Simulation summary

compound & system & theory & remark & initial-state contribution to the In 1s binding energy shift from the average over In atoms in the defect-free film [eV] & defect-induced initial-state shift in the In 1s binding energy of the same atom [eV] \\
\hline
amorphous InGaZnO₄ generated with a cooling rate of 3 K/ps & In atom (bonded to 5 O and 1 H; to 6 O without the defect; 2.37 Å from the defect) at interstitial H (charge -1; as H on metal; nearest metals Zn at 1.8 Å, In at 2.0 Å, In at 2.4 Å, Ga at 2.7 Å and Ga at 2.7 Å) & r2SCAN meta-GGA & not checked against measurements; a learned potential made the glass; usually not the lowest form at this charge; without the cell's charged background, about 0.2 eV higher per unit of positive charge; with the core hole its sign may differ & -0.31 & -0.04 \\